DFT results

Q: What does r2SCAN+rVV10 give for PdIn2GeTe5 (space group P3m1)?
A: The V/N is 27.1 A^3/atom.

Q: What does AFQMC on cohesion (with the RPA's size correction) give for chalcopyrite AlLiTe2?
A: The E_coh (AFQMC) is 3.38 eV/atom and the correlation fraction of the cohesive energy (E_coh^corr/E_coh) is 37 %.

Task: estimate the DFT-r2SCAN result for orthorhombic PbNa2 (space group #63).
Answer: theoretical density 4.97 g/cm3, cohesive energy (E_coh) 1.89 eV/atom and DOS at the Fermi level 0.354 per eV per atom

Task: estimate the r2SCANh result for orthorhombic Be3N2 (space group #36).
Answer: total magnetic moment per atom 0.00 μB/atom

Q: What does r2SCAN+U give for orthorhombic MnPoO3 (space group #73)?
A: The V/N is 14.2 A^3/atom.

Q: What does r2SCAN+rVV10 give for a (110)-oriented monoclinic Fe2CuGeC2O4F12 surface (space group #15) (remark: may be polar)?
A: The surface formation energy is 0.50 J m⁻².

Q: What does r2SCAN+rVV10 give for orthorhombic Nb2TaSe5 (space group #20)?
A: The formation enthalpy is -1.01 eV/atom.

Task: estimate the DFT-r2SCAN result for rhombohedral In3N (space group #167).
Answer: calculated E_g 0.00 eV